Simulation summary

## *CH3CHNHCH3 → *CH3CNHCH3 + *H on the Ni/Si-terminated NiSi(111) facet
rev-vdW-DF2 results
remark: this method missed its lab check; the barrier may be too low, as DFT didn't follow the whole path
Ea from the adsorbed reactant: 1.17 eV

## aluminium (Al) (Fm-3m), step edge parallel to [010] between (100) terraces, vicinal (401), 8.0 Å terraces, step height 1 ML, no reconstruction, Al site with CN = 6 for r_cut = 3.41 Å
PBEsol results
outward displacement from the bulk position normal to the vicinal surface: -0.14 Å
average bond length change relative to bulk: -2.5 %

## oxidative attack of ClO⁻ on the Si–Si bond of the SiH2(SiH3)–SiH3 cluster model of Si in water, multistep oxidation in 1 M etchant with 3 extra explicit solvent waters
ωB97M-V/SMD//B3LYP-D4 results
remark: this method missed its lab check
ΔG‡(25 °C, largest rise from reactants or any earlier minimum): 60.1 kJ mol⁻¹
log10(k_Eyring/s⁻¹) per bond at 25 °C with 1 mol/L etchant: 2.3
log_10 of the second-order transition-state theory rate constant per bond in M⁻¹ s⁻¹ (25 °C, dilute limit): 2.3

## pseudomorphic Co on V(100)
r2SCAN+rVV10 results
biaxial misfit strain relative to bcc (100) at equal atomic volume (tensile positive): 7.7 %

## reaction Ru(dmbd)(CO)3* + O* → Ru(dmbd)(CO)2* + CO2* on Ru(10-11), dmbd: 2,3-dimethylbutadiene
r2SCAN+rVV10//rev-vdW-DF2 results
remark: this method puts whole depositions too far uphill
reaction energy relative to isolated adsorbed species, without coadsorbate interactions: 0.64 eV

## underdense amorphous InGaZnO4 of density 4.75 g/cm³, O atom (bonded to 2 In, 1 Ga and 1 Zn at 1.93 to 2.26 Å), defect-free, melt-quenched sample 7
r2SCAN results
remark: such values missed their lab check; a learned potential made the glass
C_Q(¹⁷O): 2.29 MHz
asymmetry parameter of the nuclear quadrupole interaction: 0.67

## α-quartz SiO2 (P3221), interstitial F, in its lowest form at each charge
HSE06 results
remark: not checked against measurements
(0/-1) CTL above the VBM: 2.06 eV
pressure derivative of the (0/-1) level position above the valence-band maximum: 15 meV/GPa
∂(E_CBM − ε(0/-1))/∂P: 90 meV/GPa

## the reaction Mo((CH3)3CN)(N(CH3)2)2* → Mo((CH3)3CN)(N(CH3)2)* + N(CH3)2* on Mo(321)
harmonic transition-state theory on RPBE//rev-vdW-DF2 results
remark: a ligand is bound by another atom than usual
log10 of the reverse reaction rate per site in s⁻¹ at unit coverages and 300 °C: -4.4

## otherwise H-saturated Si(001)(2×1) containing rebonded SB steps, reaction SiH3CH3(g) → SiH3* + CH3* (dissociative adsorption) at two neighbouring rebonded atoms at a step's foot (bare Si and bare Si), surface cell area 4.73 nm²
transition-state theory on rev-vdW-DF2//r2SCAN+rVV10 results
remark: r2SCAN+rVV10 missed its lab check on barriers
log10 of the rate constant in s⁻¹ from the adsorbed state at 800 °C: 6.9

## iridium (Ir) (Fm-3m), self-supporting film (orientation (100), thickness 2.31 nm), d = 12 ML, current parallel to [011], T = 300 K
RPBE on rescaled r2SCAN geometries results
remark: not checked against measurements
width-normalized ballistic conductance at ΔEF = -0.2 eV: 46.8 G₀/nm
width-normalized ballistic conductance at ΔEF = -0.1 eV: 46.2 G₀/nm
width-normalized ballistic conductance at ΔEF = +0.1 eV: 50.0 G₀/nm
width-normalized ballistic conductance at ΔEF = +0.2 eV: 50.0 G₀/nm

## 4H-SiC (P63mc), vacancy of Si, on the quasi-cubic site of Si, net spin 3 μB at charge -1 and 2 μB at charge -2, in a metastable form at charge -1
DD-r2SCAN results
remark: such values missed their lab check
vertical emission energy for recombination of a conduction band electron with the defect in charge state -1: 0.59 eV
Franck-Condon photoionization energy for electron release from charge -2: 1.30 eV
vertical photoluminescence energy for hole capture at charge -2: 2.20 eV
vertical optical ionization energy, hole to the valence band, initial charge state -1: 2.91 eV

## Cu (Fm-3m), cleavage through a sheet of La on Cu sites in the (111) plane, 4.52 La per nm² or 1 per 4 primitive cells of the plane, neutral cell, cut between atomic planes 2.06 Å apart, with La on the relaxed surface after cleaving
r2SCAN results
work function φ (of the face with La): 1.95 eV

## a-GaZnO (Ga:Zn = 1:1), O atom (neighbours Ga at 1.87 Å (which has 4 O), Ga at 1.89 Å (3 O), Zn at 2.01 Å (5 O); 3.03 Å from the defect) at an O vacancy holding one H (charge 0; as H on metal; the missing O was bonded to 1 Ga and 3 Zn; nearest metals Zn at 1.7 Å, Zn at 2.0 Å, Ga at 2.2 Å, Zn at 2.7 Å and Ga at 3.3 Å)
HSE06 on r2SCAN geometries results
remark: not checked against measurements; a learned potential made the glass; this form is never the stable one in HSE06
isotropic component of the ¹⁷O hyperfine tensor: -101 MHz
¹⁷O hyperfine tensor eigenvalue closest to zero: -77.0 MHz
¹⁷O hyperfine tensor eigenvalue of second-largest magnitude: -78.0 MHz
¹⁷O hyperfine coupling Azz (largest-magnitude principal value): -147 MHz

## interstitial H near the interface of amorphous Al2O3 on β-Ga2O3(-201), 1.2 Å into the amorphous Al2O3 from interface 2, bonded to 1 O at charge +1, bonded to 1 Ga at charge -1, Fermi level at the VBM of β-Ga2O3, against H2 molecules
r2SCAN results
remark: one site in one model; not checked against measurements
formation energy (q = +1): -2.61 eV
formation energy (q = 0): 2.15 eV
formation energy (q = -1): 3.58 eV

## (-111) face of β-ZrF4, reaction Zr* + 4 F* + Si(CH3)3(OCH3)(g) → Zr vacancy + ZrF3(OCH3)(g) + SiF(CH3)3(g) at a top Zr atom (originally bonded to 6 F), surface unit cell of 1.80 nm²
rev-vdW-DF2//r2SCAN+rVV10 results
remark: r2SCAN+rVV10 missed its lab check on which materials etch
energy change of the overall reaction per etched atom: 1.86 eV

## gas-phase reaction SeBr2 + NH3 → SeBr(NH2) + HBr
transition-state theory on ωB97M-V//PBE0-D3(BJ) results
remark: not checked against measurements; the barrier from the reactants' complex may be much higher
base-10 logarithm of the per-molecule reaction rate in s⁻¹ at 200 °C and p(co-reactant) = 100 Pa: -1.5
base-10 logarithm of the per-molecule reaction rate in s⁻¹ at 300 °C and p(co-reactant) = 100 Pa: -0.8
base-10 logarithm of the per-molecule reaction rate in s⁻¹ at 400 °C and p(co-reactant) = 100 Pa: -0.4

## amorphous multicomponent oxide with In, Ga and Zn cations in a mole ratio of 2:1:1, O atom (bonded to 2 In and 1 Zn; to 3 In and 1 Zn without the defect; 2.98 Å from the defect) at interstitial H (charge +1; as a hydroxyl; nearest metals Ga at 2.5 Å, In at 2.6 Å, In at 2.6 Å, Zn at 2.8 Å and In at 2.9 Å)
HSE06 on r2SCAN geometries results
remark: such values missed their lab check; a learned potential made the glass; the sign means little, as η is near 1
C_Q(¹⁷O): -2.79 MHz

## an isolated pair of neutral Rh and Pd atoms, lowest electronic state found, spin-unrestricted
scalar-relativistic r2SCAN results
remark: spin-contaminated, so the true ground state's may differ
N↑ − N↓ at 0.5 Å separation: 1
N↑ − N↓ at 0.6 Å separation: 1
N↑ − N↓ at 0.7 Å separation: 1
N↑ − N↓ at 0.8 Å separation: 1

## nickel monoaluminide (NiAl) (Pm-3m), Ni randomly substituted for Al, concentration 12% on the aluminum sublattice, 6.1 per 100 sites overall
LDA on PBEsol geometries results
N(EF): 0.50 states/(eV atom)

## formation of the CO⁺/W(CO)(N2)⁻ ion pair in electron collisions with free W(CO)2(N2) molecules
r2SCAN-D4//ωB97X-D3(BJ) results
remark: not checked against measurements
thermochemical reaction threshold ΔE(0 K): 15.11 eV

## clean TiN (100) facet, reaction RuCp2 → C10H9Ru* + H* (by C-H scission, with the H going to the surface's N; RuCp2 = bis(cyclopentadienyl)ruthenium) at a full inhibitor layer of butanethiol (bound by BuSH → C4H9S* + ½ H2; 5.6 per nm²), 1.78 nm² surface unit cell
optB88-vdW//r2SCAN+rVV10 results
remark: not checked against measurements; from a constrained structure, not a true saddle; the inhibitors move aside, over an unknown barrier; the reference layer relaxed to a lower form
transition-state level, with the zero of energy at the separated reactants: 6.15 eV
Ea from the adsorbed state: 6.73 eV
shift of the transition-state energy by the inhibitor, inhibited less uninhibited surface, each at its best site: 5.84 eV

## the reaction SiH4* → SiH3* + H* on Ru/Si-terminated CsCl-type RuSi(110)
r2SCAN+rVV10//rev-vdW-DF2 results
remark: not checked against measurements
reaction energy relative to isolated adsorbed species, without coadsorbate interactions: 0.05 eV

## borophosphosilicate glass (Si28B6P4O75, B:P:Si = 3:2:14), reaction P-O + H2O → P-OH + H-O of one molecule with one P-O bond, one site selected for a low-lying product, d(P–O) = 1.58 Å, ∠P–O–Si = 122°, attacked P with 4 O neighbors, leaving O with 1 P and 1 Si
r2SCAN on r2SCAN+rVV10 geometries results
remark: the same calculation in r2SCAN+rVV10 missed its lab check on reaction energies; the glass is a bond-switching model; other bonds change too
overall reaction energy from the free gas molecule and guest-free glass to the product (negative if downhill): -0.59 eV

## polycrystalline fcc Rh conductor line with an insulating liner 0.5 nm thick, 2:1 depth:width trench, 295 K, diffuse surface scattering, grain length = wire width
r2SCAN + a Boltzmann-Landauer line model results
remark: not checked against measurements; some of the line model's inputs missed their lab checks; the comparison may favor copper; the functionals differ widely on the bulk resistivity
resistance ratio to a Cu line with a 2 nm liner in a 10 nm wide trench: 0.613
resistance ratio to a Cu line with a 2 nm liner in a 20 nm wide trench: 1.13
resistance ratio to a Cu line with a 2 nm liner in a 50 nm wide trench: 1.75

## bare Si0.5Ge0.5(001)-2×1 surface, reaction SiH2Cl2(g) → SiHCl2* + H* (dissociative adsorption) at the two atoms of one dimer (bare Si and bare Si), surface cell area 2.46 nm²
transition-state theory on r2SCAN+rVV10 results
remark: this method missed its lab check on barriers; one random arrangement of the alloy
log10 of the reaction rate per free site in s⁻¹ from the gas at 1 Torr and 400 °C: 2.4
log10 of the reaction rate per free site in s⁻¹ from the gas at 1 Torr and 600 °C: 2.2
log10 of the reaction rate per free site in s⁻¹ from the gas at 1 Torr and 800 °C: 2.1
log10 of the reaction rate per free site in s⁻¹ from the gas at 1 Torr and 1000 °C: 2.1
log10 of the rate constant in s⁻¹ from the adsorbed state at 400 °C: 10.6
log10 of the rate constant in s⁻¹ from the adsorbed state at 600 °C: 10.9

## (0001) surface of β-Si3N4 with 6.0 NH2 nm⁻² and 6.0 NH nm⁻², etch step (*N)SiF3 + PF5(g) → *N(PF4) + SiF4(g) (PF5 breaking the last Si-N back bond; once the site has reacted with 2 HF; the site also has a dative bond), surface unit cell of 1.50 nm²
r2SCAN+rVV10 results
remark: not checked against measurements; other bonds change too; the by-product is still bonded; the reference surface relaxed to a lower form
reaction energy from the separated reactants to the adsorbed products, before desorption: -0.12 eV
desorption energy of the gaseous reaction product: 0.02 eV

## N on O's site in amorphous In-Ga-Zn oxide (In:Ga:Zn = 1:1:4), at an O site originally bonded to Zn at 1.91 Å, Zn at 1.95 Å, Zn at 1.96 Å, In at 2.18 Å
r2SCAN results
remark: a learned potential made the glass; not checked against measurements, and a related check on crystals missed; one site in one model; in a larger cell the conduction band may take its electrons
(+1/-1) CTL above the VBM: 0.64 eV

## a free-standing (111) film of 5 cation layers cut from polar orthorhombic (Pca21) Hf0.5Zr0.5O2, polar axis c, Hf and Zr in alternate planes, with 4 × (O added as a peroxide) on each face per 45 Å² cell
one-shot HSE06 on r2SCAN+rVV10 orbitals and geometries results
remark: not checked against measurements
bulk energy difference ΔE, parent phase minus monoclinic (P21/c) phase: 66.1 meV per cation
ionisation energy minus that of the adsorbate-free film (taken from the bulk valence band edge, mean of both sides): 0.71 eV

## outward diffusion of H at the Si-terminated MnP-type RhSi(011) surface, axes b < a < c, 1.3 H atoms/nm², from its most stable site up to 2.15 Å deep to that on the surface
r2SCAN+rVV10 on rescaled rev-vdW-DF2 geometries results
remark: not checked against measurements
overall energy barrier without zero-point correction: 0.29 eV

## gaseous SFBr, name: bromofluorosulfur
B2GP-PLYP-D3(BJ)//ωB97X-D3(BJ) results
remark: not checked against measurements
IE_v: 9.56 eV
vertical electron affinity: 0.26 eV
electron affinity E(optimized neutral) − E(optimized anion): 1.98 eV
vertical detachment energy of the anion: 3.61 eV

## an interstitial O2 molecule in amorphous Ga-Zn oxide (Ga:Zn = 1:5), at a site beside a void where it rests at charge 0 as a triplet O2 molecule, with O bonded to no metal, and O bonded to Zn at 2.38 Å, Fermi level at the conduction band minimum, against O2 gas
DD-PBE0 results
remark: a learned potential made the glass; not checked against measurements, and a related check on crystals missed; without dispersion; one site in one model; includes a lasting rearrangement of the glass
defect formation energy, q = -2: -2.28 eV

## second intermediate formed during Si–N scission of the Si3N4 model cluster Si(NH2)(OH)2-NHSiH3 by OH⁻ in water, 3 further explicit waters, etchant at 1 mol/L, associative path; at this point: adduct
ωB97M-V/SMD//B3LYP-D4 results
WBI of the Si–N bond to the leaving group: 0.69
IAO partial charge of the central Si: 1.80 e
IAO charge on the leaving N: -1.18 e